Computed values

Cl/Si(100)-(2×1) (1 ML, one Cl per dimer atom), Hf atom (in F4Hf; bonded to 4 F, and to Cl of the surface) of reacted HfF4 (turned into ClF4Hf (with Cl from the slab, on Si)), at a coverage of 0.85/nm²
functional: r²SCAN ΔSCF on r²SCAN+rVV10 geometries
remark: its lab check passed, but had no case like this; its calibration, in a metal, may not carry over; other products may be lower; less sure, as electrons probably drifted into a level that the hole pulls down; less sure for a transition metal in a compound
Hf 4f7/2 XPS binding energy referred to the vacuum level of the surface before adsorption and calibrated to a single measured peak: 22.95 eV

amorphous HfO2 with 6.7 OH per nm², surface Hf atom (bonded to 6 O, and to F of the adsorbate; 3.1 Å below the adsorbate-free surface's top heavy atom) beside intact adsorbed MoF6, coverage 0.84 per nm²
functional: HSE06 ΔSCF on r²SCAN+rVV10 geometries
remark: its lab check passed, but had no case like this; one small patch, and a learned potential made the glass; partly dissociated, with a bond stretched by over 18%; its calibration, in a metal, may not carry over; a bond of the surface opens; less sure for a transition metal in a compound
Hf 4f7/2 XPS binding energy referred to the vacuum level of the surface before adsorption and calibrated to a single measured peak: 21.26 eV